Simulation summary

alpha-Al2O3 in R-3c, Mg on Al's site next to Mg on Al's site, charge +1, spin 3/2, about C1 symmetry, nucleus: O with 4 Al at 1.87 to 2.04 Å, 2.49 Å from the atom with the most spin
functional: HSE06
remark: the ground state is unsure
l = 1 component of the spin population in the atom's PAW sphere: 0.144 electrons